Computed values

crystal, space group, case, functional, computed maximum bandgap in the neighbourhood of the Fermi energy [eV], computed HOMO-LUMO energy gap ΔEHL [eV], experiment
3R β-CuCNS, R3m, "ruthenium atom occupying a copper lattice site, 1 out of 8", r²SCAN, 0.929, 0.929, "CuCNS (β, R3m): optical gap 3.6 eV (p-type, absorption edge at 345 nm, diffuse reflectance)"
LiTlZnSe2, C2/m, -, r²SCAN, 1.849, 1.849, -